First-principles data

clean Si(100)-p(2×2) buckled-dimer surface after addition of 3.4 Cl atoms per nm², recoil ejection of Cl from the surface, kick along the outward normal to the Cl atom, which has 1 Cl-Si bond to the surface and is outermost, 1.18 nm² cell at 0 K, one trajectory after a recoil of 5.085 eV | r2SCAN molecular dynamics | maximum restoring force on the Cl atom 2.68 eV/Å | outward z-displacement of Cl at max. force 0.60 Å | emission angle with respect to the normal at the moment the chlorine escapes the surface 19 deg | kinetic energy of the outgoing chlorine atom transverse to the surface normal as it comes free 0.06 eV | slab KE as Cl clears the surface 0.33 eV | maximum slab-atom displacement d_max as the Cl clears the surface 0.54 Å